{"formula": "In2AlP2Sb", "sg": "Imm2", "case": "(010)-oriented surface, 10.6 Å film", "xc": "PBE0@PBE", "calculated lowest direct bandgap [eV]": 1.966}
{"formula": "FeNiB", "sg": "Fmmm", "case": "(110) surface, 3.6 Å film", "xc": "LDA", "remark": "doubtful: it includes the strain energy of another functional's geometry", "E_surf [J m-2]": 3.2}
{"formula": "rock-salt BaTe", "case": "(110)-oriented surface, 22.6 Å film", "xc": "HSE06@PBE", "calculated Eg [eV]": 2.0}
{"formula": "MoSi2-type Hf2Cu", "case": "(001)-oriented surface, 11.2 Å film", "xc": "PBE", "mean nearest-neighbor separation [Å]": 2.802, "film thickness measured between the outermost atomic centers [Å]": 8.839, "smallest interatomic separation [Å]": 2.780}
{"formula": "SnGe4SeTe4", "sg": "R3m", "case": "(11-20)-oriented surface, 4.2 Å film", "xc": "r²SCAN", "electron affinity χ [eV]": 4.0}
{"formula": "ordered GaAs0.5Sb0.5", "sg": "R3m", "case": "Sn_Sb (site 2 of 2), 1 in 8", "xc": "r²SCAN", "length of lattice vector a [Å]": 4.160, "lattice parameter c [Å]": 41.19, "mean dopant–neighbour distance over the 4 closest atoms [Å]": 2.583, "volume change per atom [%]": -0.221}
{"formula": "LaAlO3", "sg": "I4/mcm", "case": "(100)-oriented surface, 10.8 Å film", "xc": "HSE06@PBE", "calculated lowest direct bandgap [eV]": 5.518, "lab value": "bulk LaAlO3 (perovskite, R-3c): band gap = 5.6 eV"}
{"formula": "V2CSi", "sg": "R-3m", "case": "N_C, 25% N", "xc": "LDA", "density of electronic states g(E) within roughly 0.4 eV on either side of the Fermi level [states/eV per atom]": 0.913}
{"formula": "ZrTiP2Cl2", "case": "Ga_Ti in a sheet, 1 in 6", "xc": "LDA", "calculated maximum gap around the Fermi energy [eV]": 1.096, "calculated ε(lowest unoccupied) − ε(highest occupied) [eV]": 0.144}
{"formula": "In2AlGaP4", "sg": "Cm", "case": "(010)-oriented surface, 6.1 Å film", "xc": "r²SCAN", "electron affinity χ [eV]": 4.7}
{"formula": "Al3InGa4As8", "sg": "R3m", "xc": "GFN1-xTB (tight binding)", "bulk modulus B [GPa]": 58}
{"formula": "TaW2MoN4", "sg": "P3m1", "case": "neutral Mo-on-W antisite (site 1 of 2), 32-atom cell, from the pure elements", "xc": "revPBE", "remark": "doubtful: it includes the strain energy of another functional's geometry", "formation energy E_f [eV]": -0.3}
{"formula": "rutile VO2", "sg": "P42/mnm", "case": "Vac_V^×, 24-atom cell", "xc": "r²SCAN", "remark": "doubtful", "density of electronic states g(E) within roughly 0.4 eV on either side of the Fermi level [states/eV per atom]": 0.399}
{"formula": "chalcopyrite CdGeAs2", "sg": "I-42d", "case": "(110) surface, 16.8 Å film", "xc": "LDA", "E_vac − E_VBM [eV]": 5.0}
{"formula": "ordered Ge1.5Si1.5N4", "sg": "R3", "case": "Ge_Si^×, 28-atom cell", "xc": "PW91", "calculated maximum gap around the Fermi energy [eV]": 3.002, "calculated ε(lowest unoccupied) − ε(highest occupied) [eV]": 3.002}
{"formula": "ordered InSe0.5S0.5", "sg": "Pmn21", "case": "(100)-oriented surface, 4.1 Å film", "xc": "SCAN", "electron affinity χ [eV]": 4.5}